r2SCAN run on TiZr₂HfN₄ (space group P2/m), Mo at the Zr position (site 2 of 2), 1 out of 8 finished: lattice constant a = 5.446 Å, lattice constant b = 3.170 Å, lattice constant c = 5.520 Å, mean distance from the doped site to its 6 nearest neighbours = 2.287 Å, change in volume per atom = -1.075 %
PBE+D3(BJ) run on HfZrSe2Te2 (space group P2/m), sheet, 2 layers finished: cleavage energy = 0.50 J/m2
PBE run on TiSi₂C₃ (space group I-4m2), neutral Ti vacancy, calculated in a cell of 54 atoms finished: mean outward shift of the defect site's first shell of neighbours = 0.132 Å, largest shift of a host atom = 0.151 Å
PET-OMAD-S (machine-learned potential) run on Cu2Cd5 (space group P63/mmc), neutral Cu vacancy (12-fold site), 28-atom cell, Cd-rich finished: formation energy = 0.44 eV
PBE run on diamond cubic silicon (space group Fd-3m), substitutional B dopant, 1 out of 32 finished: substitution energy = 0.66 eV
PET-OMAD-S (machine-learned potential) run on MoWO₂S₂ (space group P-6m2), neutral W vacancy, supercell size: 24 atoms, reference: pure elements (remark: doubtful: it includes the strain energy of another functional's geometry) finished: formation energy = 5.70 eV
r2SCAN run on Cu₂As(100) (space group P4/nmm), t_film = 9.4 Å finished: work function = 4.90 eV
PET-OMAD-S (machine-learned potential) run on platinum diselenide, Hf at the Pt position in a sheet, 1 out of 12 finished: substitution energy = -2.31 eV
LDA run on GaInSeTe (space group P3m1), ultrathin sheet, 1 monolayer (remark: doubtful) finished: ionization potential = 5.10 eV
PBE run on BiPdHf (space group I4mm) (remark: without LO-TO splitting) finished: highest zone-center phonon = 154 cm-1
HSE06 run on SnZrS₂Se₂, ultrathin sheet (remark: doubtful) finished: ionization potential = 6.46 eV
MACE-MPA-0 (machine-learned potential) run on InAl₃Sc₂N₆ (space group P1) finished: formation energy = -1.23 eV/atom